Calculated properties

Mn3Ga4 (Immm) by PBEsol -> density 7.733 g cm⁻³, mean NN distance 2.482 Å, lattice constant a 2.707 Å, b lattice parameter 4.043 Å, unit-cell parameter c 17.41 Å, average Ga-site bond length (first coordination sphere) 2.506 Å
MnCo (R-3m) by PBEsol (remark: not the ground state; doubtful) -> density 9.402 g cm⁻³, mean NN distance 2.415 Å, lattice constant a 2.415 Å, unit-cell parameter c 11.95 Å, d_min(Co–any atom) 2.415 Å
K2H4CoTe2O10 (P-1) by PBEsol -> density 3.728 g cm⁻³, mean NN distance 1.625 Å
SnHg4S5 (P3m1) by r²SCAN -> density 6.538 g cm⁻³, mean NN distance 2.588 Å, lattice constant a 4.199 Å, unit-cell parameter c 35.98 Å, mean Sn-site bond distance (CN = 4) 2.808 Å
Zr2Al3Ni (R-3m) by r²SCAN -> density 5.387 g cm⁻³, mean NN distance 2.703 Å, lattice constant a 5.270 Å, unit-cell parameter c 12.38 Å, mean Al-site bond distance (CN = 6) 2.611 Å
YZnAl (P63/mmc) by r²SCAN -> density 4.872 g cm⁻³, mean NN distance 2.747 Å, lattice constant a 4.439 Å, unit-cell parameter c 14.48 Å, mean Al-site bond distance (CN = 3) 2.564 Å
ScNb3Co8 (R3m) by r²SCAN -> density 8.795 g cm⁻³, mean NN distance 2.486 Å, lattice constant a 4.735 Å, unit-cell parameter c 23.20 Å, mean Nb-site bond distance (CN = 16) 2.803 Å
W4Ru3Co (I4/mmm) by r²SCAN -> density 15.88 g cm⁻³, mean NN distance 2.699 Å, lattice constant a 3.896 Å, unit-cell parameter c 15.12 Å, mean W-site bond distance (CN = 14) 2.878 Å
NiFe (Pm-3m) by r²SCAN -> density 8.281 g cm⁻³, mean NN distance 2.462 Å, lattice constant a 2.842 Å, mean Fe-site bond distance (CN = 8) 2.462 Å [observed: NiFe (tetrataenite, P4/mmm): density 8.28 g/cm³]
CdGa2GeAs4 (I-42m) by r²SCAN -> density 5.396 g cm⁻³, mean NN distance 2.470 Å, lattice constant a 5.813 Å, unit-cell parameter c 11.37 Å, mean Ge-site bond distance (CN = 4) 2.439 Å
InGa4P3Sb2 (Imm2) by r²SCAN -> density 4.940 g cm⁻³, mean NN distance 2.469 Å, lattice constant a 4.089 Å, b lattice parameter 4.114 Å, unit-cell parameter c 29.18 Å, mean P-site bond distance (CN = 4) 2.444 Å
La10Ag8ZnPt (I4/mmm) by r²SCAN -> density 7.654 g cm⁻³, mean NN distance 3.258 Å, lattice constant a 5.350 Å, unit-cell parameter c 38.09 Å, mean Pt-site bond distance (CN = 8) 3.203 Å
Rb2AgHoF6 (P4/mcc) by PBEsol -> density 4.975 g cm⁻³, mean NN distance 2.300 Å, lattice constant a 6.479 Å, unit-cell parameter c 8.868 Å
La12Ga3Al (P4/mmm) by r²SCAN -> density 6.529 g cm⁻³, mean NN distance 3.490 Å, lattice constant a 4.938 Å, unit-cell parameter c 19.85 Å, mean Ga-site bond distance (CN = 12) 3.493 Å
Bi6Se5 (C2/m) by PBEsol -> density 8.920 g cm⁻³, mean NN distance 2.959 Å, lattice constant a 7.203 Å, b lattice parameter 12.57 Å, unit-cell parameter c 7.198 Å, lattice angle β of the conventional cell 109.6 degrees
Pt4HgCu5 (P4/mmm) by PBEsol -> density 15.70 g cm⁻³, mean NN distance 2.630 Å, lattice constant a 2.783 Å, unit-cell parameter c 17.73 Å, mean Hg-site bond distance (CN = 12) 2.787 Å